formula & symmetry & method & calculated smallest direct gap [eV] \\
\hline
GeZnO2 & P4mm & PBE0 & 3.850 \\